ZnBa2S3 in Pnma, -1.5% biaxial strain in the (001) plane by WC -> hole mass (harmonic mean over directions) 0.726 m_e, energy relative to the unstrained cell 3.286 meV/atom, mean in-plane stress, positive in tension -1.413 GPa
Zn3CdMg2O6 in Cm by r2SCAN+D3(BJ) (remark: doubtful) -> hole mass (harmonic mean over directions) 0.911 m_e
cubic perovskite SnPbO3 in Pm-3m, +2% uniaxial strain along [001] by vdW-DF-C09 (remark: doubtful) -> hole mass (harmonic mean over directions) 1.536 m_e
BaLa2HfO6 in R32 by PBEsol (remark: doubtful) -> hole mass (harmonic mean over directions) 3.305 m_e
WMoS2Se2 in P-6m2 by r2SCAN+rVV10 -> hole mass (harmonic mean over directions) 0.719 m_e
Ge3N4 in I-43d, +1.2% uniaxial strain along [110] by PBEsol (remark: doubtful) -> hole mass (harmonic mean over directions) 1.502 m_e
ordered Zr0.5Ti0.5O2 in I-4m2, +1% biaxial strain in the (001) plane by r2SCAN -> hole mass (harmonic mean over directions) 2.509 m_e, energy relative to the unstrained cell 2.192 meV/atom, mean in-plane stress, positive in tension 2.737 GPa
Al4Se3S in P3m1, +2.4% biaxial strain in the (0001) plane, other dimensions held by r2SCAN+rVV10 -> hole mass (harmonic mean over directions) 0.565 m_e
Ga3InZn2O8 in R-3m by SCAN (remark: doubtful) -> hole mass (harmonic mean over directions) 2.710 m_e
BaPbZr2O6 in Pmm2, +1.5% uniaxial strain along [001] by rVV10 (remark: doubtful) -> hole mass (harmonic mean over directions) 1.775 m_e
ordered InSe0.5S0.5 in R3m by PBE+D3(BJ) -> hole mass (harmonic mean over directions) 0.167 m_e, shear modulus (Hill average) 15.57 GPa, Young's modulus (Hill average) 39.54 GPa, elastic constant C11 69.12 GPa, elastic constant C12 22.56 GPa
AlScLu2O6 in P4/mmm by mBJ (remark: doubtful) -> hole mass (harmonic mean over directions) 1.276 m_e